Simulation summary

formula  symmetry  system  functional  result  experiment
tetragonal Zr$_{6}$Co$_{5}$Bi$_{6}$ intermetallic  #115  neutral Zr vacancy (VZr), Zr-rich  r²SCAN  formation enthalpy 0.6 eV  -
monoclinic gallium ruthenium nitride (Ga$_{15}$RuN$_{16}$)  #8  -  r²SCAN  density 6.20 g/cm3; energy above the convex hull of competing phases 107 meV per atom; atomisation energy per atom 4.43 eV/atom  -
hexagonal calcium indium arsenide (CaIn$_{2}$As$_{2}$)  #194  -  HSE  calculated E$_{g}$ 0.5 eV  -
monoclinic ordered Mg$_{0.5}$Zn$_{0.5}$Ru$_{4}$  #10  -  r²SCAN  ΔH$_{f}$ 0.0 eV/atom  -
tetragonal ordered Ta$_{2}$Se$_{0.5}$S$_{0.5}$  #129  -  DFT-LDA  V/N 17 Å³ per atom  -
triclinic lead lanthanum molybdenum oxide (PbLa$_{3}$Mo$_{6}$O$_{24}$)  #1  -  r2SCANh  calculated energy gap including spin-orbit interaction 2.33 eV; density 5.17 g/cm3; energy above the convex hull of competing phases 31 meV per atom  -
Zr2TiN4  Fd-3m  -  r²SCAN  magnetic moment 0.0 μB/atom  -
tetragonal zirconium copper germanide (ZrCuGe)  #139  -  r²SCAN  V/N 16 Å³ per atom  -
monoclinic copper scandium indium oxide (Cu$_{2}$ScInO$_{4}$)  #10  -  the study of doping limits (r2SCAN, against HSE06's band edges)  p-type Fermi-level pinning energy above the valence-band maximum -0.29 eV  -
rhombohedral iridium tin antimonide (Ir$_{4}$SnSb$_{3}$)  #146  -  r²SCAN  magnetic moment 0.0 μB/atom  -
trigonal Mg(OH)F (magnesium hydroxide fluoride)  #164  (0001) facet, against: CdTe  r2SCAN+rVV10  semilocal IP 8.74 eV; electron affinity at the semilocal level 2.84 eV  -
tetragonal thallium silver indium sulfide (TlAg$_{2}$InS$_{4}$)  #82  -  HSE  calculated E$_{g}$ 0.9 eV  -
monoclinic RbScAl$_{4}$CTeSe$_{5}$  #8  (20$\bar{1}$) facet  r2SCAN+rVV10  γ$_{surf}$ 0.7 J/m^2  -
orthorhombic InAlSiS$_{4}$  #23  -  r²SCAN  V/N 26 Å³ per atom  -
tetragonal potassium lanthanum cobalt germanide (K$_{2}$LaCo$_{4}$Ge$_{4}$)  #139  -  r2SCAN+rVV10  average surface energy of the equilibrium crystal shape 0.34 J/m^2; surface area fraction of the dominant form on the equilibrium crystal shape 78 %; flatness of the minimum-surface-energy crystal shape 7.4; elongation of the equilibrium crystal habit 1; sphericity (Wulff construction) 0.52; formation energy of a 5 nm nanoparticle -0.154 eV/atom  -
MgO  P63/mmc  (10-10) surface  r²SCAN  γ$_{surf}$ 1.7 J/m^2  MgO (Fm-3m): mean surface energy = 1 J/m² (298 K, in vacuum)
TiSi5N8  Pm  -  HSE  calculated minimum vertical gap between the valence and conduction bands 3.67 eV; density 3.27 g/cm3; energy above the convex hull of competing phases 81 meV per atom  -
orthorhombic ordered Ba$_{0.5}$Ca$_{0.5}$Sn  #31  -  r²SCAN  magnetic moment 0.0 μB/atom  -
orthorhombic titanium ruthenium oxide (Ti$_{11}$RuO$_{24}$)  #21  -  r2SCAN+U  density 4.05 g/cm3; energy above the convex hull of competing phases 33 meV per atom  -
Pt4Au3In  P4/mmm  (110) surface  r²SCAN  electron work function 5.0 eV  -
orthorhombic BaZrSeS$_{2}$  #62  -  r2SCAN+rVV10  hydrogenic donor binding energy 0.9 meV; effective Bohr radius of a hydrogenic donor 103.0 Å; total (electronic + ionic) dielectric constant ε$_{0}$ for screening of a point charge 74.7  -
monoclinic Te$_{4}$S$_{5}$  #5  -  HSE06 with spin-orbit coupling  calculated E$_{g}$ 1.4 eV  -
Mg16Cd7GeSe8S16  Pm  -  HSEsol  calculated energy gap including spin-orbit interaction 2.08 eV; density 3.43 g/cm3; energy above the convex hull of competing phases 81 meV per atom  -
trigonal calcium copper aluminum silicide (Ca$_{2}$CuAl$_{2}$Si$_{3}$)  #156  -  r²SCAN  average vacancy-set energy 1.57 eV  -